{"compound": "bare Cu(111)", "system": "reaction AlCl3 → AlCl2* + Cl*, 0.88 nm² cell", "method": "r2SCAN+rVV10", "Bader partial charge on the reacting Cu atom in the transition-state structure [e]": 0.06, "Bader partial charge on the reacting Al atom in the transition-state structure [e]": 2.00, "Bader partial charge on the reacting Cl atom in the transition-state structure [e]": -0.54}